First-principles data

Q: What does r²SCAN give for HgZn2Te3 in C2221?
A: The volume is 30.7 Å³/atom.

Task: estimate the r²SCAN result for Ba₂AuP in Fm3̄m.
Answer: bulk modulus 42 GPa

Task: estimate the AM05 result for La2CoNiSe6 in R-3.
Answer: density of states within about 0.2 eV of the Fermi level 0.610 states/eV per atom

Q: What does r²SCAN give for SnWO5 in Cm?
A: The lattice constant a is 13.38 Å, the lattice constant b is 3.801 Å, the lattice constant c is 3.871 Å, the density is 6.454 g/cm³, the mean distance to the nearest neighbour is 1.882 Å and the β of the conventional cell is 90.33 °.

Q: What does GGA-PBEsol give for CuInSO in C2/m?
A: The shear modulus (Hill average) is 19.81 GPa, the Young's modulus (Hill average) is 55.45 GPa, the highest zone-centre vibration of the computed cell is 600.9 cm⁻¹, the energy of mixing from CuInO2 and CuInS2 in the R-3m structure is 42.17 meV/atom, the Poisson's ratio (Hill average) is 0.399 and the longitudinal speed of sound in a polycrystal is 4.671 km/s.

Task: estimate the PBE0 result for NiSe6IBr in P1.
Answer: calculated band gap 2.38 eV

Task: estimate the SCAN+rVV10 result for HfTiN2O in I4mm.
Answer: volume 15.5 Å³/atom

Q: What does r²SCAN give for La₄N₂S₃ in C2/c (uniaxial strain ε = +3% along [010])?
A: The lattice constant a is 12.93 Å, the lattice constant b is 10.43 Å, the lattice constant c is 6.410 Å, the density is 5.221 g/cm³, the mean distance to the nearest neighbour is 2.547 Å and the shortest distance from N to its first shell of neighbours is 2.339 Å.